HSE06 on r2SCAN geometries run on a-InGaZnO4 cooled at a rate of 270 × 10¹² K/s, In atom (bonded to 6 O; 3.68 Å from the defect) at an O vacancy holding one H (charge -1; as H on metal; the missing O was bonded to 1 In, 1 Ga and 2 Zn; nearest metals Zn at 1.7 Å, Zn at 1.8 Å, Ga at 1.8 Å, In at 2.6 Å and Zn at 3.3 Å) (remark: such values missed their lab check, which had only other elements; a learned potential made the glass; it may ionize in a larger cell; metals trap two of the electrons, and in HSE06 such forms are almost never as stable as charge +1) finished: ¹¹⁵In quadrupole coupling C_Q (eQV_zz/h) = -132 MHz